According to GGA-PBEsol, YP5 [P21/m] (uniaxially strained by -1.6% along [010]) has an energy difference ΔE with respect to the unstrained lattice of 2.367 meV atom⁻¹ and an applied uniaxial stress (σ > 0 for tension) of -2.412 GPa. At the r²SCAN level, Cd2Zn3S2Te3 [R3m] (under biaxial strain of +1.6% in the (0001) plane) shows an energy difference ΔE with respect to the unstrained lattice of 4.126 meV atom⁻¹ and an avg. in-plane stress (+ = tension) of 1.479 GPa. According to r²SCAN, CsRbTe [P4/nmm] (+1.5% biaxial strain in the (001) plane) has an energy difference ΔE with respect to the unstrained lattice of 1.494 meV atom⁻¹ and an avg. in-plane stress (+ = tension) of 0.284 GPa. According to GFN1-xTB (tight binding), ordered In0.25Al0.75As [P-43m] (uniaxially strained by +0.8% along [001]) has an energy difference ΔE with respect to the unstrained lattice of 0.157 meV atom⁻¹ and an applied uniaxial stress (σ > 0 for tension) of 0.284 GPa.